Computed values

Crystal; Symmetry; Case; Functional; Remark; Result
c-In₂O₃; -; Mo_In-Al_In pair, charge-state-specific ground-state geometry; HSE06; not checked against measurements; "lowest principal value of the defect elastic dipole, q = +3, Fermi energy at the valence-band maximum (expansion positive) -13.1 eV; intermediate principal double-force moment of the defect (elastic dipole, positive = expansive), charge +3, Fermi level at the top of the valence band -9.2 eV; largest elastic dipole eigenvalue at charge +3, Fermi energy at the valence-band maximum (positive if the lattice expands) -7.4 eV"
m-HfO₂; -; Zr_Hf-S_O pair, charge-state-specific ground-state geometry; HSE06; not checked against measurements; "P_min (q = 0), lowest principal value of the elastic dipole tensor Pij (P > 0 for expansion) -2.6 eV; intermediate eigenvalue of the elastic dipole tensor in charge state 0 (positive for lattice expansion) 8.4 eV; maximum eigenvalue of the elastic dipole tensor Pij for q = 0 (positive = expansive) 23.8 eV"
wurtzite GaN; P63mc; Fe on Ga's site next to a vacancy of Ga, in its lowest form at each charge; r²SCAN; "the spin is unsure; not checked against measurements"; "P_min (q = 0), lowest principal value of the elastic dipole tensor Pij (P > 0 for expansion) 1.7 eV; intermediate eigenvalue of the elastic dipole tensor in charge state 0 (positive for lattice expansion) 2.6 eV; maximum eigenvalue of the elastic dipole tensor Pij for q = 0 (positive = expansive) 3.6 eV"
monoclinic Ga₂O₃; -; Zn_Ga-Si_Ga pair, charge-state-specific ground-state geometry; HSE06; not checked against measurements; "P_min (q = 0), lowest principal value of the elastic dipole tensor Pij (P > 0 for expansion) -3.5 eV; intermediate eigenvalue of the elastic dipole tensor in charge state 0 (positive for lattice expansion) -2.4 eV; maximum eigenvalue of the elastic dipole tensor Pij for q = 0 (positive = expansive) -1.8 eV"
monoclinic O₂Zr; -; Ga_Zr-Ga_Zr pair, charge-state-specific ground-state geometry; HSE06; not checked against measurements; "P_min (q = 0), lowest principal value of the elastic dipole tensor Pij (P > 0 for expansion) -8.4 eV; intermediate eigenvalue of the elastic dipole tensor in charge state 0 (positive for lattice expansion) -5.5 eV; maximum eigenvalue of the elastic dipole tensor Pij for q = 0 (positive = expansive) 3.8 eV"
4H-SiC; P63mc; F on C's site next to Ga on Si's site, in its lowest form at each charge; DD-r²SCAN; not checked against measurements; "P_min (q = 0), lowest principal value of the elastic dipole tensor Pij (P > 0 for expansion) -1.6 eV; intermediate eigenvalue of the elastic dipole tensor in charge state 0 (positive for lattice expansion) 10.5 eV; maximum eigenvalue of the elastic dipole tensor Pij for q = 0 (positive = expansive) 27.0 eV"
sapphire (Al₂O₃); -; Ca_Al-C_Al pair, charge-state-specific ground-state geometry; r²SCAN; "the supercell may bias an open shell's anisotropy; not checked against measurements"; "lowest principal value of the defect elastic dipole, q = -1, Fermi energy at the valence-band maximum (expansion positive) 9.5 eV; intermediate principal double-force moment of the defect (elastic dipole, positive = expansive), charge -1, Fermi level at the top of the valence band 23.7 eV; largest elastic dipole eigenvalue at charge -1, Fermi energy at the valence-band maximum (positive if the lattice expands) 37.1 eV"